DFT results

Crystal; Space group; Case; Functional; Result
trigonal Al5GaN6; P31m; N-site C (CN) (site 3 of 3), 16.7% C; DFT (PBEsol); "cell length a 5.445 Å; unit-cell edge length c 5.109 Å; mean distance between the dopant and its 4 nearest neighbours 1.975 Å; per-atom volume change ΔV/V0 3.011 %"
orthorhombic ordered PtSi0.5Ge0.5; Pmc21; -; DFT (PBE); "cell length a 3.690 Å; b-axis length 6.102 Å; unit-cell edge length c 5.741 Å; density 12.61 g/cc; mean nearest-neighbour (NN) spacing 2.449 Å; separation of the closest pair of atoms 2.404 Å"
cubic HfNF; F-43m; -; DFT (PBEsol); cell length a 5.126 Å
cubic strontium hydride; Fm-3m; -; r2SCAN meta-GGA; cell length a 5.860 Å